First-principles data

According to r2SCAN molecular dynamics, one impact of a neutral 5 eV F atom on bare (-111)-oriented monoclinic HfO2 surface (incident along the normal, aimed at a point 0.1 Å from the highest Hf atom, on a line that passes 1.69 Å from O at the top and 0.10 Å from Hf 0.9 Å below the top, slab at 0 K) (remark: not checked against measurements; the total energy wasn't well conserved; one trajectory, not a mean) has a kinetic energy of the reflected F of 1.42 eV and a share of its energy that the reflected F keeps of 28.4 %.
At the r2SCAN molecular dynamics level, one impact of a neutral 25 eV F atom on adsorbate-free Ru(0001) (perpendicular incidence, nominal impact point 0.1 Å from the topmost Ru, incidence axis 0.10 Å from Ru in the top layer and 1.48 Å from Ru 2.0 Å below that layer, Ts = 0 K) (remark: not checked against measurements; one trajectory, not a mean) shows a kinetic energy of the reflected F of 11.21 eV, a share of its energy that the reflected F keeps of 44.9 %, an exit angle of the reflected F (from the normal) of 14 degrees and a scattering angle of the reflected F (from its incident direction) of 166 degrees.